{"compound": "Si dangling bond (backed by three N) near the interface of SiO2 on Si3N4 (model 2)", "system": "2.4 Å deep in a-Si3N4, measured from interface 2", "method": "DFT-HSE06", "remark": "one site in one model; shallow levels aren't counted", "stable charge state at the VBM of amorphous Si3N4 [e]": 1, "equilibrium charge state at E_F = E_C in a-Si3N4 [e]": -1}